Within r²SCAN+rVV10, ordered AgGa₀.₅Al₀.₅Te₂ (I4̄, #82) is found to have an rms vibrational amplitude of tellurium in the c direction at 298 K of 0.131 Å and a u_rms of Te perpendicular to c at 298 K of 0.122 Å.
Within r²SCAN+rVV10, BaGeSe₂ (Pmc2₁, #26) is found to have an rms vibrational amplitude of Se in the a direction at 298 K of 0.113 Å, a r.m.s. amplitude of vibration of selenium parallel to the b axis at 298 K of 0.123 Å and an rms vibrational amplitude of selenium in the c direction at 298 K of 0.111 Å.
Within r2SCAN meta-GGA, Co₈Ir (I4/mmm, #139) is found to have an rms vibrational amplitude of cobalt in the c direction at 298 K of 0.067 Å, a u_rms of Co perpendicular to c at 298 K of 0.067 Å, an rms vibrational amplitude of iridium in the c direction at 298 K of 0.060 Å and a u_rms of Ir perpendicular to c at 298 K of 0.060 Å.
Within r2SCAN meta-GGA, ordered Ge₀.₃₁₂₅Si₀.₆₈₇₅ (Cm, #8) is found to have an rms vibrational amplitude of Ge in the a direction at 298 K of 0.078 Å, a r.m.s. amplitude of vibration of germanium parallel to the b axis at 298 K of 0.081 Å, an rms vibrational amplitude of germanium in the c direction at 298 K of 0.080 Å, an rms vibrational amplitude of Si in the a direction at 298 K of 0.077 Å, a r.m.s. amplitude of vibration of silicon parallel to the b axis at 298 K of 0.081 Å and an rms vibrational amplitude of silicon in the c direction at 298 K of 0.080 Å.
Within r²SCAN+rVV10, SnGeTe₃ (P3̄1m, #162) is found to have an rms vibrational amplitude of tin in the c direction at 298 K of 0.168 Å, a u_rms of Sn perpendicular to c at 298 K of 0.123 Å, an rms vibrational amplitude of germanium in the c direction at 298 K of 0.138 Å, a u_rms of Ge perpendicular to c at 298 K of 0.114 Å, an rms vibrational amplitude of tellurium in the c direction at 298 K of 0.141 Å and a u_rms of Te perpendicular to c at 298 K of 0.129 Å.
Within r²SCAN+U, NiIrF6 (P-31c) is found to have an rms vibrational amplitude of nickel in the c direction at 298 K of 0.080 Å, a u_rms of Ni perpendicular to c at 298 K of 0.084 Å, an rms vibrational amplitude of iridium in the c direction at 298 K of 0.069 Å, a u_rms of Ir perpendicular to c at 298 K of 0.074 Å, an rms vibrational amplitude of fluorine in the c direction at 298 K of 0.109 Å and a u_rms of F perpendicular to c at 298 K of 0.103 Å.
AgRuTeO₆ (P3̄1c, #163) was studied in r2SCAN meta-GGA, where its rms vibrational amplitude of silver in the c direction at 298 K equals 0.104 Å, its u_rms of Ag perpendicular to c at 298 K equals 0.104 Å, its rms vibrational amplitude of ruthenium in the c direction at 298 K equals 0.097 Å, its u_rms of Ru perpendicular to c at 298 K equals 0.066 Å, its rms vibrational amplitude of tellurium in the c direction at 298 K equals 0.092 Å and its u_rms of Te perpendicular to c at 298 K equals 0.066 Å.
Gd₂W₂O₉ (P2₁/c, #14) was studied in r2SCAN meta-GGA, where its rms vibrational amplitude of Gd in the a direction at 298 K equals 0.075 Å, its r.m.s. amplitude of vibration of gadolinium parallel to the b axis at 298 K equals 0.074 Å, its rms vibrational amplitude of gadolinium in the c direction at 298 K equals 0.076 Å, its rms vibrational amplitude of W in the a direction at 298 K equals 0.056 Å, its r.m.s. amplitude of vibration of tungsten parallel to the b axis at 298 K equals 0.061 Å and its rms vibrational amplitude of tungsten in the c direction at 298 K equals 0.063 Å.
Sr2FeO3Cl (P4/nmm) was studied in r²SCAN+U, where its rms vibrational amplitude of strontium in the c direction at 298 K equals 0.082 Å, its u_rms of Sr perpendicular to c at 298 K equals 0.083 Å, its rms vibrational amplitude of iron in the c direction at 298 K equals 0.076 Å, its u_rms of Fe perpendicular to c at 298 K equals 0.064 Å, its rms vibrational amplitude of oxygen in the c direction at 298 K equals 0.094 Å and its u_rms of O perpendicular to c at 298 K equals 0.091 Å.
Within r²SCAN+rVV10, KBa₄Bi₃O (I4/mcm, #140) is found to have an rms vibrational amplitude of oxygen in the c direction at 298 K of 0.110 Å and a u_rms of O perpendicular to c at 298 K of 0.127 Å.
Within r²SCAN+U, ZnCoTi(PO₄)₃ (R3c, #161) is found to have an rms vibrational amplitude of zinc in the c direction at 298 K of 0.074 Å, a u_rms of Zn perpendicular to c at 298 K of 0.129 Å, an rms vibrational amplitude of cobalt in the c direction at 298 K of 0.069 Å, a u_rms of Co perpendicular to c at 298 K of 0.082 Å, an rms vibrational amplitude of titanium in the c direction at 298 K of 0.065 Å and a u_rms of Ti perpendicular to c at 298 K of 0.073 Å.
Ti₅Si₄ (Pnma, #62) was studied in r2SCAN meta-GGA, where its rms vibrational amplitude of Ti in the a direction at 298 K equals 0.064 Å, its r.m.s. amplitude of vibration of titanium parallel to the b axis at 298 K equals 0.064 Å, its rms vibrational amplitude of titanium in the c direction at 298 K equals 0.062 Å, its rms vibrational amplitude of Si in the a direction at 298 K equals 0.065 Å, its r.m.s. amplitude of vibration of silicon parallel to the b axis at 298 K equals 0.068 Å and its rms vibrational amplitude of silicon in the c direction at 298 K equals 0.066 Å.
Within r²SCAN+rVV10, Tl2Nb3Br9 (C2/m) is found to have an rms vibrational amplitude of Tl in the a direction at 298 K of 0.179 Å, a r.m.s. amplitude of vibration of thallium parallel to the b axis at 298 K of 0.191 Å, an rms vibrational amplitude of thallium in the c direction at 298 K of 0.192 Å, an rms vibrational amplitude of Nb in the a direction at 298 K of 0.115 Å, a r.m.s. amplitude of vibration of niobium parallel to the b axis at 298 K of 0.120 Å and an rms vibrational amplitude of niobium in the c direction at 298 K of 0.115 Å.
Cr₂Al (I4/mmm, #139) was studied in r2SCAN meta-GGA, where its rms vibrational amplitude of chromium in the c direction at 298 K equals 0.062 Å, its u_rms of Cr perpendicular to c at 298 K equals 0.059 Å, its rms vibrational amplitude of aluminum in the c direction at 298 K equals 0.066 Å and its u_rms of Al perpendicular to c at 298 K equals 0.067 Å.
BiNiIn₂O₆ (R3, #146) was studied in r²SCAN+U, where its rms vibrational amplitude of oxygen in the c direction at 298 K equals 0.089 Å and its u_rms of O perpendicular to c at 298 K equals 0.084 Å.
Within r2SCAN meta-GGA, SrGeV₂O₈ (C2/c, #15) is found to have an rms vibrational amplitude of V in the a direction at 298 K of 0.082 Å, a r.m.s. amplitude of vibration of vanadium parallel to the b axis at 298 K of 0.064 Å, an rms vibrational amplitude of vanadium in the c direction at 298 K of 0.076 Å, an rms vibrational amplitude of O in the a direction at 298 K of 0.101 Å, a r.m.s. amplitude of vibration of oxygen parallel to the b axis at 298 K of 0.093 Å and an rms vibrational amplitude of oxygen in the c direction at 298 K of 0.102 Å.
ordered CaTe₀.₂Se₀.₈ (I4/m, #87) was studied in r²SCAN+rVV10, where its rms vibrational amplitude of calcium in the c direction at 298 K equals 0.100 Å, its u_rms of Ca perpendicular to c at 298 K equals 0.099 Å, its rms vibrational amplitude of tellurium in the c direction at 298 K equals 0.085 Å, its u_rms of Te perpendicular to c at 298 K equals 0.092 Å, its rms vibrational amplitude of selenium in the c direction at 298 K equals 0.094 Å and its u_rms of Se perpendicular to c at 298 K equals 0.092 Å.
Within r2SCAN meta-GGA, M'-YTaO4 (P2/c) is found to have an rms vibrational amplitude of O in the a direction at 298 K of 0.075 Å, a r.m.s. amplitude of vibration of oxygen parallel to the b axis at 298 K of 0.077 Å and an rms vibrational amplitude of oxygen in the c direction at 298 K of 0.078 Å.
Within r2SCAN meta-GGA, TlIn3S5 (C2/m) is found to have an rms vibrational amplitude of Tl in the a direction at 298 K of 0.233 Å, a r.m.s. amplitude of vibration of thallium parallel to the b axis at 298 K of 0.180 Å, an rms vibrational amplitude of thallium in the c direction at 298 K of 0.175 Å, an rms vibrational amplitude of In in the a direction at 298 K of 0.141 Å, a r.m.s. amplitude of vibration of indium parallel to the b axis at 298 K of 0.117 Å and an rms vibrational amplitude of indium in the c direction at 298 K of 0.120 Å.
Within r2SCAN meta-GGA, Sr₂LuRuO₆ double perovskite is found to have an rms vibrational amplitude of Sr in the a direction at 298 K of 0.085 Å, a r.m.s. amplitude of vibration of strontium parallel to the b axis at 298 K of 0.089 Å, an rms vibrational amplitude of strontium in the c direction at 298 K of 0.086 Å, an rms vibrational amplitude of Lu in the a direction at 298 K of 0.060 Å, a r.m.s. amplitude of vibration of lutetium parallel to the b axis at 298 K of 0.059 Å and an rms vibrational amplitude of lutetium in the c direction at 298 K of 0.061 Å.
Cu2MnGaS4 (I-42m) was studied in r2SCAN meta-GGA, where its rms vibrational amplitude of sulfur in the c direction at 298 K equals 0.099 Å and its u_rms of S perpendicular to c at 298 K equals 0.099 Å.
Hf(AsO₄)F (C2/m, #12) was studied in r2SCAN meta-GGA, where its rms vibrational amplitude of O in the a direction at 298 K equals 0.088 Å, its r.m.s. amplitude of vibration of oxygen parallel to the b axis at 298 K equals 0.107 Å, its rms vibrational amplitude of oxygen in the c direction at 298 K equals 0.083 Å, its rms vibrational amplitude of F in the a direction at 298 K equals 0.078 Å, its r.m.s. amplitude of vibration of fluorine parallel to the b axis at 298 K equals 0.138 Å and its rms vibrational amplitude of fluorine in the c direction at 298 K equals 0.082 Å.
Within r²SCAN+U, LaUO₂Cl₂ (P4mm, #99) is found to have an rms vibrational amplitude of chlorine in the c direction at 298 K of 0.098 Å and a u_rms of Cl perpendicular to c at 298 K of 0.114 Å.
Within r2SCAN meta-GGA, Li₂CaHfF₈ (I4̄, #82) is found to have an rms vibrational amplitude of fluorine in the c direction at 298 K of 0.105 Å and a u_rms of F perpendicular to c at 298 K of 0.109 Å.
Ga(SO4)F (C2/c) was studied in r2SCAN meta-GGA, where its rms vibrational amplitude of Ga in the a direction at 298 K equals 0.067 Å, its r.m.s. amplitude of vibration of gallium parallel to the b axis at 298 K equals 0.080 Å, its rms vibrational amplitude of gallium in the c direction at 298 K equals 0.067 Å, its rms vibrational amplitude of S in the a direction at 298 K equals 0.065 Å, its r.m.s. amplitude of vibration of sulfur parallel to the b axis at 298 K equals 0.069 Å and its rms vibrational amplitude of sulfur in the c direction at 298 K equals 0.066 Å.
Within r²SCAN+rVV10, LiTcO₄·3H₂O (P6₃mc, #186) is found to have an rms vibrational amplitude of lithium in the c direction at 298 K of 0.140 Å, a u_rms of Li perpendicular to c at 298 K of 0.144 Å, an rms vibrational amplitude of technetium in the c direction at 298 K of 0.131 Å, a u_rms of Tc perpendicular to c at 298 K of 0.096 Å, an rms vibrational amplitude of oxygen in the c direction at 298 K of 0.161 Å and a u_rms of O perpendicular to c at 298 K of 0.133 Å.
Within r2SCAN meta-GGA, Ba3ZrSn2O9 (P-3m1) is found to have an rms vibrational amplitude of oxygen in the c direction at 298 K of 0.088 Å and a u_rms of O perpendicular to c at 298 K of 0.088 Å.
Within r²SCAN+U, FeOF (P42/m) is found to have an rms vibrational amplitude of iron in the c direction at 298 K of 0.062 Å, a u_rms of Fe perpendicular to c at 298 K of 0.071 Å, an rms vibrational amplitude of oxygen in the c direction at 298 K of 0.070 Å, a u_rms of O perpendicular to c at 298 K of 0.084 Å, an rms vibrational amplitude of fluorine in the c direction at 298 K of 0.086 Å and a u_rms of F perpendicular to c at 298 K of 0.089 Å.
Within r²SCAN+rVV10, Rb2CuCl3 (Pnma) is found to have an rms vibrational amplitude of Cl in the a direction at 298 K of 0.138 Å, a r.m.s. amplitude of vibration of chlorine parallel to the b axis at 298 K of 0.150 Å and an rms vibrational amplitude of chlorine in the c direction at 298 K of 0.141 Å.
KSi2N3 (Cmc21) was studied in r2SCAN meta-GGA, where its rms vibrational amplitude of K in the a direction at 298 K equals 0.071 Å, its r.m.s. amplitude of vibration of potassium parallel to the b axis at 298 K equals 0.074 Å, its rms vibrational amplitude of potassium in the c direction at 298 K equals 0.073 Å, its rms vibrational amplitude of Si in the a direction at 298 K equals 0.049 Å, its r.m.s. amplitude of vibration of silicon parallel to the b axis at 298 K equals 0.051 Å and its rms vibrational amplitude of silicon in the c direction at 298 K equals 0.050 Å.
BiScIrO₆ (P3̄1c, #163) was studied in r2SCAN meta-GGA, where its rms vibrational amplitude of bismuth in the c direction at 298 K equals 0.088 Å, its u_rms of Bi perpendicular to c at 298 K equals 0.088 Å, its rms vibrational amplitude of scandium in the c direction at 298 K equals 0.102 Å, its u_rms of Sc perpendicular to c at 298 K equals 0.069 Å, its rms vibrational amplitude of iridium in the c direction at 298 K equals 0.079 Å and its u_rms of Ir perpendicular to c at 298 K equals 0.057 Å.
Ba₃CrO₆ (Cmc2₁, #36) was studied in r2SCAN meta-GGA, where its rms vibrational amplitude of Ba in the a direction at 298 K equals 0.116 Å, its r.m.s. amplitude of vibration of barium parallel to the b axis at 298 K equals 0.121 Å, its rms vibrational amplitude of barium in the c direction at 298 K equals 0.112 Å, its rms vibrational amplitude of Cr in the a direction at 298 K equals 0.120 Å, its r.m.s. amplitude of vibration of chromium parallel to the b axis at 298 K equals 0.110 Å and its rms vibrational amplitude of chromium in the c direction at 298 K equals 0.121 Å.